crystal, symmetry, theory, electronic density of states near the Fermi level (within about 0.4 eV) [states/eV per atom]
MgRh2Bi4, R-3m, MS-B86bl, 0.520